r2SCAN gives an O atom (bonded to 3 Ga; 2.91 Å from the defect) at an O vacancy (charge 0; the missing O was bonded to 3 Ga; nearest metals Ga at 1.5 Å, Ga at 1.6 Å, Ga at 2.8 Å, Ga at 3.1 Å and Ga at 3.7 Å) in amorphous ternary oxide containing gallium and zinc in a mole ratio of 5 to 1 (remark: such values missed their lab check; a learned potential made the glass) a ¹⁷O quadrupole coupling C_Q (eQV_zz/h) of 6.22 MHz and a ηQ of 0.27. HSE06 on r2SCAN geometries gives an O atom (neighbours Ga at 1.92 Å (which has 4 O), Ga at 2.00 Å (5 O), In at 2.32 Å (6 O), In at 2.34 Å (6 O); 2.5 Å from the defect) at an O vacancy (charge +2; the missing O was bonded to 3 In and 1 Ga; nearest metals In at 2.0 Å, In at 2.0 Å, Ga at 2.2 Å, In at 2.6 Å and Ga at 3.7 Å) in amorphous ternary oxide containing indium and gallium in a mole ratio of 3 to 1 (remark: such values missed their lab check; a learned potential made the glass) a ¹⁷O quadrupole coupling C_Q (eQV_zz/h) of 2.77 MHz and a ηQ of 0.55. LAK on r2SCAN geometries gives an O atom (bonded to 2 Ga and 1 Zn at 1.87 to 2.11 Å) in amorphous ternary oxide containing gallium and zinc in a mole ratio of 1 to 2 (defect-free, quenched sample 4) (remark: such values missed their lab check; a learned potential made the glass) a ¹⁷O quadrupole coupling C_Q (eQV_zz/h) of 4.63 MHz. r2SCAN predicts that an O atom (neighbours Ga at 1.97 Å (which has 4 O), Zn at 1.99 Å (4 O), In at 2.18 Å (5 O), In at 2.22 Å (6 O); 2.63 Å from the defect) at an O vacancy holding one H (charge +1; as H on metal; the missing O was bonded to 1 In, 1 Ga and 1 Zn; nearest metals Ga at 1.7 Å, In at 2.0 Å, Zn at 3.2 Å, Ga at 3.2 Å and In at 3.7 Å) in amorphous indium gallium zinc oxide with an atomic ratio of In:Ga:Zn = 3:2:1 (remark: such values missed their lab check; a learned potential made the glass; includes a lasting rearrangement of the glass) has a ¹⁷O quadrupole coupling C_Q (eQV_zz/h) of 1.86 MHz and a ηQ of 0.61. HSE06 on r2SCAN geometries gives an O atom (bonded to 3 Ga; 3.66 Å from the defect) at interstitial H (charge -1; as a hydroxyl; nearest metals Ga at 2.3 Å, Zn at 2.5 Å, Ga at 2.7 Å, Zn at 2.8 Å and Ga at 2.9 Å) in amorphous ternary oxide containing gallium and zinc in a mole ratio of 2 to 1 (remark: such values missed their lab check; a learned potential made the glass; metals trap two of the electrons) a ¹⁷O quadrupole coupling C_Q (eQV_zz/h) of 4.06 MHz. LAK on r2SCAN geometries gives an O atom (bonded to 4 Zn at 1.96 to 2.06 Å) in amorphous Ga-Zn oxide (Ga:Zn = 1:5) (defect-free, quenched sample 7) (remark: such values missed their lab check; a learned potential made the glass) a ¹⁷O quadrupole coupling C_Q (eQV_zz/h) of 3.35 MHz. HSE06 on r2SCAN geometries predicts that an O atom (bonded to 2 Ga and 1 Zn; 3.05 Å from the defect) at an O vacancy (charge 0; the missing O was bonded to 2 Ga and 1 Zn; nearest metals Ga at 1.3 Å, Ga at 1.5 Å, Zn at 3.1 Å, Ga at 3.9 Å and In at 3.9 Å) in amorphous InGaZnO4 with a low mass density of 5.24 g cm⁻³ (remark: such values missed their lab check; a learned potential made the glass) has a ¹⁷O quadrupole coupling C_Q (eQV_zz/h) of 5.34 MHz. HSE06 on r2SCAN geometries predicts that an O atom (bonded to 4 In; 2.98 Å from the defect) at an O vacancy (charge 0; the missing O was bonded to 4 In; nearest metals In at 1.9 Å, In at 2.1 Å, In at 2.3 Å, In at 2.8 Å and In at 3.9 Å) in a-In2O3 (remark: such values missed their lab check; a learned potential made the glass; the structure isn't a minimum in HSE06; it may ionize in a larger cell) has a ¹⁷O quadrupole coupling C_Q (eQV_zz/h) of 5.25 MHz.